According to DFT (r2SCAN), ZrSi2O6 in C2/c, #15 has a self-trapping energy EST of a hole of 1.165 eV and a depth of the hole polaron level of 2.85 eV.

According to DFT (r2SCAN), ordered ZnTe0.5S0.5 in I-42d, #122 (remark: no self-trapped carrier was found) has a self-trapping energy EST of a hole of 0.00 eV.

At the DFT (r2SCAN) level, CuAu-ordered GaAlAs2 in P-4m2 (remark: no self-trapped carrier was found) shows a self-trapping energy EST of a hole of 0.00 eV.

At the r²SCAN+rVV10 level, CuPtPS2 in Cmc21 (remark: no self-trapped carrier was found) shows a self-trapping energy EST of a hole of 0.00 eV.

At the DFT (r2SCAN) level, rock salt strontium monoxide in Fm-3m, #225 shows a self-trapping energy EST of a hole of 0.35 eV and a depth of the hole polaron level of 1.33 eV.

At the DFT (r2SCAN) level, ordered Mg0.2Zn0.8Se in P3m1, #156 (remark: no self-trapped carrier was found) shows a self-trapping energy EST of a hole of 0.00 eV.

At the DFT (r2SCAN) level, MgB2O4 (magnesium metaborate) in P2_1/c, #14 shows a self-trapping energy EST of a hole of 1.029 eV and a depth of the hole polaron level of 2.74 eV.

According to DFT (r2SCAN), Mg4HgS5 in I-4 has a self-trapping energy EST of a hole of 0.35 eV and a depth of the hole polaron level of 1.42 eV.

At the DFT (r2SCAN) level, Ba2ZrTiO6 in Fm-3m shows a self-trapping energy EST of a hole of 0.273 eV and a depth of the hole polaron level of 1.13 eV.

At the r²SCAN+rVV10 level, Mg6Se5S in C2/m, #12 (remark: no self-trapped carrier was found) shows a self-trapping energy EST of a hole of 0.00 eV.

According to DFT (r2SCAN), Mg3SeS2 in P-3m1 (remark: no self-trapped carrier was found) has a self-trapping energy EST of a hole of 0.00 eV.

At the DFT (r2SCAN) level, CdGa4Sb4S in R3m, #160 (remark: no self-trapped carrier was found) shows a self-trapping energy EST of a hole of 0.00 eV.